DFT results

[HSE06] BiPd2SbAs2 (P2_1, No. 4): calculated band gap = 0.00 eV
[PBEsol] Hf3RhFe2Al3 intermetallic (P-62m, No. 189): bulk modulus = 163 GPa